DFT results

Task: estimate the DFT (LDA) result for a V_Ge⁰ center (3-fold site) in Ge2SbS3 in P-1, no. 2 (36-atom cell, from the pure elements) (remark: doubtful: it includes the strain energy of another functional's geometry).
Answer: formation energy 1.2 eV

Q: What does HISS give for a V_Mn⁰ center in chromium manganese silicide (Cr5MnSi2) in P-4m2, no. 115 (32-atom cell)?
A: The density of states within about 0.4 eV of the Fermi level is 0.466 states/eV per atom.

Task: estimate the DFT-r2SCAN result for hafnium arsenide (Hf2As) in P-62m, no. 189.
Answer: calculated band gap 0.0 eV

Task: estimate the DFT-PBEsol result for the (10-10) surface of InSbSe2 in R-3m, no. 166 (7.2 Å film).
Answer: ionization potential 4.7 eV

Task: estimate the r²SCAN+SOC result for barium gold silicide (BaAu3Si) in I4mm, no. 107.
Answer: density of states within about 0.4 eV of the Fermi level 0.397 states/eV per atom

Task: estimate the DFT-PBEsol result for MgGeSb2 in P3m1, no. 156.
Answer: volume 31 Å³/atom

Task: estimate the rev-vdW-DF2 result for the (0001) surface of Mg2PdAl intermetallic in P63/mmc, no. 194 (17.2 Å film).
Answer: density of states within about 0.2 eV of the Fermi level 0.321 states/eV per atom

Q: What does PET-MAD-S 1.6 (machine-learned potential) give for the (100) surface of RhCu5 intermetallic in Cmmm, no. 65 (5.5 Å film)?
A: The surface energy is 1.9 J/m2.

Task: estimate the DFT-HSE06 result for the (110) surface of CuBO2 in I-42d (12.2 Å film).
Answer: calculated band gap 3.0 eV

Q: What does DFT-r2SCAN give for an Y_Sc center (site 1 of 3) in scandium manganese sulfide (Sc3MnS6) in R3, no. 146 (1 in 9)?
A: The lattice constant a is 6.411 Å, the lattice constant c is 17.44 Å, the mean distance from the doped site to its 6 nearest neighbours is 2.710 Å and the change in volume per atom is 1.607 %.

Q: What does r²SCAN+SOC give for a V_Zn⁰ center (site 2 of 4) in Hf3CuZn8 intermetallic in Cm, no. 8 (36-atom cell)?
A: The density of states within about 0.4 eV of the Fermi level is 0.611 states/eV per atom.

Task: estimate the DFT-r2SCAN result for a Cu_i⁰ center in Ag8Cu intermetallic in P-3m1, no. 164 (36-atom cell).
Answer: density of states within about 0.4 eV of the Fermi level 0.268 states/eV per atom